## wurtzite gallium nitride, F–O complex (Fᵢ–O_{N}), charge +1, spin 1/2, about C1 symmetry, nucleus: Ga with 4 N at 1.94 to 1.95 Å, 1.95 Å from the atom with the most spin
HSE06 hybrid DFT results
remark: this charge is never the stable one; the isotropic part lacks core polarization
isotropic ⁶⁹Ga hyperfine coupling a: -76.7 MHz
axial ⁶⁹Ga hyperfine coupling b (A∥ = a + 2b): -1.89 MHz